Simulation summary

compound, symmetry, system, theory, result
Ag2MgGaF7, Imma, -, DFT (r2SCAN), formation energy -2.56 eV per atom
anti-Th3P4-type Y4Sb3, -, -, DFT (r2SCAN), magnetic moment 0.38 μ_B/atom
Li3Sr2Sn5, Ibam, -, DFT (r2SCAN), magnetic moment 0.00 μ_B/atom
Ba18 O54 Sn1 Sr35, P1, -, DFT (r2SCAN), theoretical density 5.42 g/cm^3; formation energy with respect to competing phases 35 meV per atom; cohesive energy E_c 5.22 eV per atom
Pd6 Zn1 Zr1, P4/mmm, -, DFT (r2SCAN), theoretical density 10.79 g/cm^3; formation energy with respect to competing phases 9 meV per atom; N(E_F) 0.68 per eV per atom
Cu4 Ge4 Sm3, Immm, -, DFT (r2SCAN), formation energy -0.68 eV per atom
LaGeSbO6, P312, -, DFT (r2SCAN), optical dielectric constant 3.69; lowest zone-center optical phonon frequency 120 cm^-1; wavenumber of the highest vibrational mode at the Brillouin zone center with TO–LO splitting 721 cm^-1
MnTi3Se8, R-3m, -, r²SCAN+rVV10, largest atomic magnetic moment 3.30 μ_B; saturation magnetisation μ_0M_s 0.14 T; magnitude of the spin polarisation P at the Fermi energy 56 %; energy of the lowest non-ferromagnetic order relative to the ferromagnetic state 10 meV per magnetic atom
C1 N1 Ti6, P-31c, -, DFT (r2SCAN), magnetic moment 0.00 μ_B/atom
Co11 Sm1 Ti1, Imm2, (0 3 1) slab, DFT (r2SCAN), surface energy 2.28 J m-2
Li1 N3 V2, Cmcm, -, DFT (r2SCAN), theoretical density 4.12 g/cm^3; formation energy with respect to competing phases 9 meV per atom; cohesive energy E_c 5.35 eV per atom; N(E_F) 0.39 per eV per atom
CaNiGa4, Cmcm, -, DFT (LDA), atomic volume 16.2 Å³/atom
In1 La5 Se4, I4/m, -, r²SCAN+rVV10, compression modulus 66 GPa
S5 Sc6 Se1, C2/m, -, r²SCAN+rVV10, atomic volume 18.0 Å³/atom
trirutile magnesium tantalate, -, -, DFT (r2SCAN), formation energy -3.15 eV per atom
hexagonal ZrO, P-62m, (10-11) surface, DFT-PBEsol, workfunction 3.22 eV